Within r²SCAN, Cs2KRuOF5 (space group I4mm) is found to have a number of 5p electrons per cesium atom in filled states of 5.9, a centroid of the occupied Cs 5p PDOS (E_VBM = 0) of -7.89 eV, a number of 3p electrons per potassium atom in filled states of 6.0, a centroid of the occupied K 3p PDOS (E_VBM = 0) of -12.89 eV, a number of 4d electrons per ruthenium atom in filled states of 5.8 and a centroid of the occupied Ru 4d PDOS (E_VBM = 0) of -3.15 eV.
Within r²SCAN, Y3InGa3 (space group C2/m) is found to have a number of 4s electrons per gallium atom in filled states of 1.1, a band center ε_4s − EF of occupied Ga states of -6.44 eV, a number of 4p electrons per gallium atom in filled states of 2.4 and a band center ε_4p − EF of occupied Ga states of -2.29 eV.